First-principles data

* wurtz-kesterite CZSiS, (001) in-plane biaxial strain of -1.5%: DFT-PBEsol theoretical band gap 1.7 eV [expt.: unstrained Cu2ZnSiS4 (α, orthorhombic): band gap 3.04 eV]
* trigonal Al6Se5S (No. 156), at a pressure of 1 GPa: rev-vdW-DF2 theoretical band gap 1.0 eV
* Li14MnCuO9 (P3), +2% biaxial strain in the (0001) plane: r²SCAN+rVV10 theoretical band gap 0.0 eV
* triclinic C6H2Ga2Cl2O4 (No. 2), +1.6% uniaxial deformation along [100]: HSE06+D3 theoretical band gap 2.2 eV